Sc3Rh2Ga4 intermetallic [#12] | r2SCAN | real part of the dielectric constant at a wavelength of 633 nm: -0.68 | ε_2 at 633 nm: 20
NiFe(PO4)2 [#146] | r2SCAN+U | E_f: -1.94 eV atom⁻¹
Ag2Al2SeS3 [#5] | r2SCAN | bulk modulus B: 66 GPa
Hf5PdSb3 (hafnium palladium antimonide) [#193] | r2SCAN | free-carrier plasma energy without interband screening: 2.73 eV | lowest bare plasma energy over all polarisations: 2.01 eV | first (lowest) plasmon energy: 17.76 eV | solar absorptance α_s (opaque): 44 % | light transmittance τ_v of a 10 nm layer: 23 % | hyperbolic bandwidth: 0.00 eV
PdVF6 [P-1] | r2SCAN+U | shear modulus of elasticity: 23.2 GPa | tensile modulus: 55.3 GPa | negative ratio of transverse to axial strain: 0.19 | volumetric mass density: 4.37 g/cc | bulk modulus: 27.5 GPa | A_U: 4.3
BaNiZn2 intermetallic [#63] | r2SCAN | real part of the dielectric constant at a wavelength of 633 nm: -6.6 | ε_2 at 633 nm: 13
Fr2RbAsI6 [#225] | r2SCAN+rVV10 | mean energy of the filled iodine 5p states measured from the valence band edge: -1.01 eV
EuGa2Si2O8 [P-3] | r2SCAN | shortest Si–O distance: 1.58 angstrom | shortest Ga–O distance: 1.78 angstrom | shortest Eu–O distance: 2.57 angstrom